Computed values

r2SCAN meta-GGA gives the (100) surface of MgZn2O3 in Imm2 (ending in MgZn2O3 over MgZn2O3) an outer atoms move out from slab middle (Mg) of -0.10 Å, an outer atoms move out from slab middle (Zn) of -0.25 Å and an outer atoms move out from slab middle (O) of -0.02 Å. r2SCAN meta-GGA predicts that Pd<sub>5</sub>ZnSe(101) surface in No. 123 (outermost layer a half layer of Pd, subsurface Pd and Pd) has an outer atoms move out from slab middle (Pd) of -0.25 Å. r2SCAN meta-GGA gives MnCo<sub>4</sub>Al<sub>5</sub>(101) surface in No. 123 (outermost layer CoAl, subsurface CoAl and MnAl) an outer atoms move out from slab middle (Al) of 0.06 Å and an outer atoms move out from slab middle (Co) of 0.02 Å. r2SCAN meta-GGA predicts that BaMgGe(001) surface in No. 129 (outermost layer Ba, subsurface Ge) has an outer atoms move out from slab middle (Ba) of 0.01 Å. r2SCAN meta-GGA predicts that ZnInGaO<sub>4</sub>(11-20) surface in No. 160 (outermost layer ZnInGaO<sub>4</sub>, subsurface ZnInGaO<sub>4</sub>) has an outer atoms move out from slab middle (Ga) of -0.17 Å, an outer atoms move out from slab middle (In) of -0.16 Å and an outer atoms move out from slab middle (Zn) of -0.26 Å. r2SCAN meta-GGA predicts that Ti<sub>3</sub>C<sub>2</sub>N(101) surface in No. 71 (outermost layer TiC, subsurface TiN) has an outer atoms move out from slab middle (Ti) of -0.15 Å and an outer atoms move out from slab middle (C) of -0.01 Å. r2SCAN meta-GGA predicts that La<sub>5</sub>Zn<sub>2</sub>Sn(101) surface in No. 140 (outermost layer a half layer of La, subsurface La and Zn) has an outer atoms move out from slab middle (La) of -0.24 Å. r2SCAN meta-GGA gives Ca<sub>2</sub>PO<sub>3</sub>N(010) surface in No. 62 (outermost layer O, subsurface Ca<sub>2</sub>PON) an outer atoms move out from slab middle (O) of -0.10 Å. r²SCAN+rVV10 gives ordered Hg<sub>0.5</sub>Cd<sub>0.5</sub>Se(102) surface in No. 122 (outermost layer HgCdSe<sub>2</sub>, subsurface HgCdSe<sub>2</sub>) an outer atoms move out from slab middle (Se) of 0.22 Å, an outer atoms move out from slab middle (Cd) of -0.56 Å and an outer atoms move out from slab middle (Hg) of -0.57 Å. r²SCAN+rVV10 gives K<sub>2</sub>CdSb(SH)S<sub>3</sub>(010) surface in No. 2 (outermost layer K, subsurface K and S) an outer atoms move out from slab middle (K) of -0.14 Å. r²SCAN+rVV10 gives the (010) surface of BiS2 in C2/m (ending in BiS2 over BiS2) an outer atoms move out from slab middle (Bi) of -0.25 Å. r2SCAN meta-GGA predicts that the (110) surface of Zr2Pd2GaBi in I-42d (ending in Zr2Pd2GaBi over Zr2Pd2GaBi) has an outer atoms move out from slab middle (Pd) of -0.14 Å, an outer atoms move out from slab middle (Ga) of -0.32 Å and an outer atoms move out from slab middle (Bi) of 0.30 Å. r2SCAN meta-GGA predicts that the (101) surface of YAuAl in Pnma (ending in Y2Au over Al) has an outer atoms move out from slab middle (Y) of -0.09 Å and an outer atoms move out from slab middle (Au) of -0.33 Å. r²SCAN+rVV10 gives ordered Sn<sub>0.25</sub>Ge<sub>0.75</sub>Te(010) surface in No. 31 (outermost layer 2 Ge, subsurface SnTe<sub>4</sub>) an outer atoms move out from slab middle (Ge) of -0.46 Å. r²SCAN+rVV10 predicts that the (001) surface of BaSb3 in C2/m (ending in Ba over Sb) has an outer atoms move out from slab middle (Ba) of -0.26 Å. r2SCAN meta-GGA gives Y<sub>3</sub>MgZn<sub>4</sub>(01-18) surface in No. 166 (outermost layer Y, subsurface YMgZn<sub>4</sub>) an outer atoms move out from slab middle (Y) of 0.01 Å. r²SCAN+rVV10 predicts that gamma-SeO<sub>2</sub>(010) surface (outermost layer a half layer of O, subsurface Se (out of SeO), O (out of SeO), O, a half layer of O and Se) has an outer atoms move out from slab middle (O) of 0.17 Å. r²SCAN+rVV10 predicts that the (210) surface of CdZn3Te4 in P-43m (ending in half a plane of CdZn over Te) has an outer atoms move out from slab middle (Cd) of -0.94 Å and an outer atoms move out from slab middle (Zn) of -1.08 Å. r2SCAN meta-GGA predicts that LuGa<sub>2</sub>(001) surface in No. 74 (outermost layer 2 Ga, subsurface Lu) has an outer atoms move out from slab middle (Ga) of -0.07 Å. r2SCAN meta-GGA gives La<sub>2</sub>Ni<sub>2</sub>Zn(011) surface in No. 71 (outermost layer La, subsurface Ni) an outer atoms move out from slab middle (La) of 0.05 Å. r2SCAN meta-GGA predicts that Lu<sub>2</sub>In(0001) surface in No. 194 (outermost layer a half layer of Lu, subsurface LuIn) has an outer atoms move out from slab middle (Lu) of -0.18 Å. r2SCAN meta-GGA gives the (101) surface of CrN in Immm (ending in N over Cr) an outer atoms move out from slab middle (N) of -0.26 Å. r²SCAN+rVV10 gives SrSn<sub>3</sub>Se<sub>4</sub>(010) surface in No. 65 (outermost layer a half layer of Sn<sub>2</sub>Se<sub>2</sub>, subsurface SrSnSe<sub>2</sub>) an outer atoms move out from slab middle (Sn) of -0.45 Å and an outer atoms move out from slab middle (Se) of -0.06 Å. r2SCAN meta-GGA predicts that SrZn<sub>2</sub>Sn<sub>2</sub>(100) surface in No. 11 (outermost layer Sn, subsurface SrZnSn) has an outer atoms move out from slab middle (Sn) of 0.10 Å. r2SCAN meta-GGA predicts that SrZnAsF(101) surface in No. 129 (outermost layer As, subsurface ZnF) has an outer atoms move out from slab middle (As) of 0.01 Å. r2SCAN meta-GGA gives a (100) slab of Y<sub>2</sub>SiO<sub>4</sub>(CO<sub>3</sub>) in No. 2 (outermost layer O, subsurface 2 O) an outer atoms move out from slab middle (O) of -0.21 Å. r2SCAN meta-GGA predicts that Dy<sub>2</sub>Cu(SO<sub>4</sub>)<sub>2</sub>(TeO<sub>3</sub>)<sub>2</sub>(010) surface in No. 2 (outermost layer O, subsurface O and Te) has an outer atoms move out from slab middle (O) of -0.17 Å. r2SCAN meta-GGA predicts that La<sub>2</sub>Ni<sub>4</sub>SnSb<sub>3</sub>(112) surface in No. 115 (outermost layer NiSb, subsurface La<sub>2</sub>Ni<sub>2</sub>SnSb) has an outer atoms move out from slab middle (Ni) of -0.47 Å and an outer atoms move out from slab middle (Sb) of 0.05 Å. r2SCAN meta-GGA predicts that the (210) surface of PuSi in Pnma (ending in Si over Pu) has an outer atoms move out from slab middle (Si) of -0.07 Å. r2SCAN meta-GGA predicts that YPd<sub>2</sub>Sn(111) surface in No. 225 (outermost layer a half layer of Sn, subsurface Pd) has an outer atoms move out from slab middle (Sn) of -0.18 Å. r²SCAN+rVV10 predicts that Ag<sub>2</sub>ZnI<sub>4</sub>(010) surface in No. 31 (outermost layer Ag<sub>2</sub>I<sub>2</sub>, subsurface Zn) has an outer atoms move out from slab middle (Ag) of -0.84 Å and an outer atoms move out from slab middle (I) of 0.24 Å. r2SCAN meta-GGA gives a (010) slab of gunningite (ZnSO<sub>4</sub>·H<sub>2</sub>O) (outermost layer a half layer of Zn, subsurface 2 O) an outer atoms move out from slab middle (Zn) of -1.36 Å.